Computed values

Within HSE06 on r²SCAN geometries, a Ga atom (bonded to 4 O; 3.74 Å from the defect) at interstitial H (charge +1; as a hydroxyl; nearest metals In at 2.6 Å, Ga at 2.6 Å, In at 2.7 Å, In at 2.8 Å and In at 3.5 Å) in amorphous In-Ga mixed oxide with a molar In-to-Ga ratio of 2:1 (remark: such values missed their lab check; a learned potential made the glass) is found to have a C_Q(⁷¹Ga) of 14.3 MHz.

A Ga atom (bonded to 4 O; 3.06 Å from the defect) at an O vacancy (charge +2; the missing O was bonded to 3 Ga; nearest metals Ga at 1.8 Å, Ga at 2.5 Å, Ga at 2.5 Å, Ga at 2.5 Å and Ga at 3.1 Å) in Ga$_2$O$_3$ (amorphous) was studied in r²SCAN (remark: such values missed their lab check; a learned potential made the glass; includes a lasting rearrangement of the glass), where its C_Q(⁷¹Ga) equals 24.6 MHz and its EFG asymmetry parameter η equals 0.42.

A Ga atom (bonded to 5 O; 2.83 Å from the defect) at an O vacancy (charge +2; the missing O was bonded to 1 In and 2 Ga; nearest metals Ga at 2.2 Å, Ga at 2.4 Å, Ga at 2.8 Å, Ga at 2.8 Å and In at 2.9 Å) in amorphous In-Ga mixed oxide with a molar In-to-Ga ratio of 1:5 was studied in HSE06 on r²SCAN geometries (remark: such values missed their lab check; a learned potential made the glass), where its C_Q(⁷¹Ga) equals 12.5 MHz.

A Ga atom (bonded to 4 O; 3.10 Å from the defect) at an O vacancy (charge +2; the missing O was bonded to 2 In, 1 Ga and 1 Zn; nearest metals In at 2.5 Å, Zn at 2.5 Å, In at 2.6 Å, Ga at 3.1 Å and Ga at 3.1 Å) in amorphous 3:2:1 indium-gallium-zinc oxide was studied in LAK on r²SCAN geometries (remark: such values missed their lab check; a learned potential made the glass), where its C_Q(⁷¹Ga) equals 14.1 MHz.

Within r²SCAN, a Ga atom (neighbours O at 1.82, 1.88 and 1.88 Å; H at 1.59 Å; nearest metal Zn at 2.82 Å; 1.59 Å from the defect) at interstitial H (charge -1; as H on metal; nearest metals Ga at 1.6 Å, Zn at 1.7 Å, Zn at 2.8 Å, Ga at 3.1 Å and Zn at 3.4 Å) in amorphous Ga-Zn mixed oxide with a molar Ga-to-Zn ratio of 1:2 (remark: such values missed their lab check; a learned potential made the glass; usually not the lowest form at this charge; includes a lasting rearrangement of the glass) is found to have a C_Q(⁷¹Ga) of 9.5 MHz and an EFG asymmetry parameter η of 0.35.

Within LAK on r²SCAN geometries, a Ga atom (bonded to 4 O at 1.82 to 1.86 Å) (the higher in coupling of 2 such) in amorphous 1:3:6 indium-gallium-zinc oxide (pristine, quenched model 7) (remark: such values missed their lab check; a learned potential made the glass) is found to have a C_Q(⁷¹Ga) of 11.8 MHz.

A Ga atom (bonded to 4 O; 3.84 Å from the defect) at an O vacancy holding two H (charge +2; as one H on metal and a hydroxyl; the missing O was bonded to 2 Ga; nearest metals Ga at 1.8 Å, Ga at 2.0 Å, Ga at 2.7 Å, In at 3.3 Å and In at 3.5 Å) in amorphous In-Ga mixed oxide with a molar In-to-Ga ratio of 1:2 was studied in LAK on r²SCAN geometries (remark: such values missed their lab check; a learned potential made the glass), where its C_Q(⁷¹Ga) equals 20.0 MHz.

Within HSE06 on r²SCAN geometries, a Ga atom (with a share of the trapped electrons; neighbours O at 1.92, 1.92 and 1.99 Å; nearest metal Zn at 2.44 Å; 1.73 Å from the defect) at an O vacancy holding one H (charge -1; as H on metal; the missing O was bonded to 2 In and 1 Ga; nearest metals Zn at 1.6 Å, Ga at 1.7 Å, In at 2.3 Å, In at 2.5 Å and In at 3.7 Å) in amorphous 1:2:1 indium-gallium-zinc oxide (remark: such values missed their lab check; a learned potential made the glass; metals trap two of the electrons, and in HSE06 such forms are almost never as stable as charge +1) is found to have a C_Q(⁷¹Ga) of -27.4 MHz and an EFG asymmetry parameter η of 0.70.

Within LAK on r²SCAN geometries, a Ga atom (bonded to 4 O; 3.04 Å from the defect) (the higher in coupling of 2 such) at an O vacancy holding two H (charge 0; as two H on metals; the missing O was bonded to 3 Ga; nearest metals Ga at 1.8 Å, Ga at 2.1 Å, Ga at 2.2 Å, Ga at 3.1 Å and Zn at 3.4 Å) in amorphous Ga-Zn mixed oxide with a molar Ga-to-Zn ratio of 5:1 (remark: such values missed their lab check; a learned potential made the glass; the sign means little, as η is near 1) is found to have a C_Q(⁷¹Ga) of 17.0 MHz.

A Ga atom (bonded to 4 O; 2.95 Å from the defect) at an O vacancy (charge +2; the missing O was bonded to 1 Ga and 3 Zn; nearest metals Ga at 1.8 Å, Zn at 2.0 Å, Zn at 2.3 Å, Zn at 2.5 Å and Ga at 2.9 Å) in amorphous 1:1:4 indium-gallium-zinc oxide was studied in HSE06 on r²SCAN geometries (remark: such values missed their lab check; a learned potential made the glass), where its C_Q(⁷¹Ga) equals 23.5 MHz.

A Ga atom (bonded to 4 O; 3.82 Å from the defect) (the lower in coupling of 2 such) at interstitial H (charge -1; as a hydroxyl; nearest metals Ga at 2.6 Å, Ga at 2.7 Å, In at 2.7 Å, In at 2.8 Å and In at 3.2 Å) in amorphous 3:1:1 indium-gallium-zinc oxide was studied in r²SCAN (remark: such values missed their lab check; a learned potential made the glass; metals trap two of the electrons, and in HSE06 such forms are almost never as stable as charge +1; the sign means little, as η is near 1), where its C_Q(⁷¹Ga) equals -22.4 MHz and its EFG asymmetry parameter η equals 0.99.

Within LAK on r²SCAN geometries, a Ga atom (bonded to 4 O; 3.61 Å from the defect) at an O vacancy with one H 3.4 Å away (charge -1; as H on metal; the missing O was bonded to 3 In and 1 Ga; the metals nearest to the vacant site are In at 1.5 Å, In at 2.0 Å, Ga at 2.2 Å, In at 3.3 Å and Ga at 3.6 Å) in amorphous In-Ga mixed oxide with a molar In-to-Ga ratio of 1:1 (remark: such values missed their lab check; a learned potential made the glass; metals trap two of the electrons, and in HSE06 such forms are almost never as stable as charge +1; the sign means little, as η is near 1) is found to have a C_Q(⁷¹Ga) of 14.4 MHz.

A Ga atom (neighbours O at 1.83, 1.91, 1.92 and 1.99 Å; H at 1.76 Å; nearest metal Ga at 2.93 Å; 1.76 Å from the defect) at an O vacancy holding one H (charge -1; as H on metal; the missing O was bonded to 1 In, 2 Ga and 1 Zn; nearest metals Zn at 1.6 Å, Ga at 2.0 Å, Ga at 2.1 Å, In at 2.5 Å and Ga at 2.9 Å) in amorphous In-Ga-Zn oxide (In:Ga:Zn = 2:3:1) was studied in LAK on r²SCAN geometries (remark: such values missed their lab check; a learned potential made the glass; it may ionize in a larger cell; metals trap two of the electrons, and in HSE06 such forms are almost never as stable as charge +1), where its C_Q(⁷¹Ga) equals -17.4 MHz and its EFG asymmetry parameter η equals 0.72.

A Ga atom (bonded to 5 O; 3.64 Å from the defect) at an O vacancy holding two H (charge 0; as two H on metals; the missing O was bonded to 1 In and 2 Zn; nearest metals Zn at 2.0 Å, In at 2.0 Å, Zn at 2.3 Å, In at 3.2 Å and Ga at 3.5 Å) in amorphous 3:1:2 indium-gallium-zinc oxide was studied in HSE06 on r²SCAN geometries (remark: such values missed their lab check; a learned potential made the glass), where its C_Q(⁷¹Ga) equals 5.6 MHz.

A Ga atom (with a share of the trapped electrons; neighbours O at 1.85 and 1.87 Å; H at 1.68 Å; nearest metal In at 2.62 Å; 1.59 Å from the defect) at an O vacancy with one H 2.7 Å away (charge -1; as H on metal; the missing O was bonded to 1 In, 1 Ga and 1 Zn; the metals nearest to the vacant site are In at 1.3 Å, Ga at 1.6 Å, Zn at 2.7 Å, In at 3.1 Å and Ga at 3.4 Å) in melt-quenched amorphous InGaZnO$_4$ (quench rate 270 K/ps) was studied in LAK on r²SCAN geometries (remark: such values missed their lab check; a learned potential made the glass; metals trap two of the electrons, and in HSE06 such forms are almost never as stable as charge +1), where its C_Q(⁷¹Ga) equals 17.5 MHz and its EFG asymmetry parameter η equals 0.89.

A Ga atom (with a share of the trapped electrons; neighbours O at 1.87, 1.93 and 2.02 Å; nearest metal Zn at 2.50 Å; 1.72 Å from the defect) at an O vacancy holding one H (charge -1; as H on metal; the missing O was bonded to 2 Ga and 1 Zn; nearest metals Zn at 1.7 Å, Ga at 1.7 Å, Ga at 2.1 Å, Zn at 3.4 Å and Ga at 3.5 Å) in amorphous Ga-Zn mixed oxide with a molar Ga-to-Zn ratio of 1:1 was studied in r²SCAN (remark: such values missed their lab check; a learned potential made the glass; metals trap two of the electrons), where its C_Q(⁷¹Ga) equals -34.8 MHz and its EFG asymmetry parameter η equals 0.56.

A Ga atom (bonded to 4 O; 3.03 Å from the defect) at an O vacancy holding one H (charge +1; as H on metal; the missing O was bonded to 2 In, 1 Ga and 1 Zn; nearest metals In at 2.0 Å, Zn at 2.1 Å, In at 2.4 Å, Ga at 3.0 Å and Ga at 3.3 Å) in amorphous 1:3:2 indium-gallium-zinc oxide was studied in HSE06 on r²SCAN geometries (remark: such values missed their lab check; a learned potential made the glass), where its C_Q(⁷¹Ga) equals 44.3 MHz.

Within LAK on r²SCAN geometries, a Ga atom (with a share of the trapped electrons; neighbours O at 1.90, 1.91 and 1.98 Å; nearest metal Ga at 2.70 Å; 3.89 Å from the defect) at interstitial H (charge -1; as a hydroxyl; nearest metals In at 2.6 Å, In at 2.6 Å, In at 2.7 Å, In at 2.7 Å and In at 3.1 Å) in amorphous In-Ga mixed oxide with a molar In-to-Ga ratio of 3:1 (remark: such values missed their lab check; a learned potential made the glass; metals trap two of the electrons, and in HSE06 such forms are almost never as stable as charge +1; includes a lasting rearrangement of the glass) is found to have a C_Q(⁷¹Ga) of -22.5 MHz and an EFG asymmetry parameter η of 0.33.

A Ga atom (bonded to 4 O; 3.11 Å from the defect) at interstitial H (charge +1; as a hydroxyl; nearest metals Zn at 2.3 Å, Ga at 2.4 Å, Zn at 2.8 Å, Ga at 3.0 Å and Ga at 3.1 Å) in amorphous Ga-Zn mixed oxide with a molar Ga-to-Zn ratio of 2:1 was studied in HSE06 on r²SCAN geometries (remark: such values missed their lab check; a learned potential made the glass; the sign means little, as η is near 1), where its C_Q(⁷¹Ga) equals 15.9 MHz.

Within LAK on r²SCAN geometries, a Ga atom (bonded to 4 O; to 5 O without the defect; 2.48 Å from the defect) at an O vacancy (charge +2; the missing O was bonded to 2 Ga and 1 Zn; nearest metals Ga at 1.4 Å, Zn at 2.2 Å, Ga at 2.5 Å, Zn at 2.7 Å and Zn at 2.8 Å) in amorphous 2:1:3 indium-gallium-zinc oxide (remark: such values missed their lab check; a learned potential made the glass; includes a lasting rearrangement of the glass) is found to have a C_Q(⁷¹Ga) of 18.5 MHz.

Within HSE06 on r²SCAN geometries, a Ga atom (bonded to 4 O; 3.98 Å from the defect) at an O vacancy holding one H (charge +1; as H on metal; the missing O was bonded to 1 In and 2 Zn; nearest metals Zn at 1.9 Å, Zn at 1.9 Å, In at 2.8 Å, Ga at 3.2 Å and Ga at 3.4 Å) in amorphous 1:1:2 indium-gallium-zinc oxide (remark: such values missed their lab check; a learned potential made the glass) is found to have a C_Q(⁷¹Ga) of 12.5 MHz.

A Ga atom (neighbours O at 1.84, 1.86 and 1.89 Å; H at 1.59 Å; nearest metal Ga at 3.06 Å; 1.59 Å from the defect) at an O vacancy holding one H (charge -1; as H on metal; the missing O was bonded to 1 In and 3 Ga; nearest metals Ga at 1.8 Å, Ga at 2.0 Å, In at 2.5 Å, Ga at 2.5 Å and Ga at 3.1 Å) in amorphous In-Ga-Zn oxide (In:Ga:Zn = 1:4:1) was studied in r²SCAN (remark: such values missed their lab check; a learned potential made the glass; metals trap two of the electrons, and in HSE06 such forms are almost never as stable as charge +1; the sign means little, as η is near 1), where its C_Q(⁷¹Ga) equals 8.9 MHz and its EFG asymmetry parameter η equals 0.96.

A Ga atom (bonded to 4 O; 2.80 Å from the defect) at interstitial H (charge -1; as a hydroxyl; nearest metals Zn at 2.3 Å, In at 2.5 Å, Ga at 2.8 Å, In at 3.0 Å and Zn at 3.2 Å) in amorphous 5:1:6 indium-gallium-zinc oxide was studied in HSE06 on r²SCAN geometries (remark: such values missed their lab check; a learned potential made the glass; it may ionize in a larger cell; metals trap two of the electrons, and in HSE06 such forms are almost never as stable as charge +1; includes a lasting rearrangement of the glass), where its C_Q(⁷¹Ga) equals -7.8 MHz.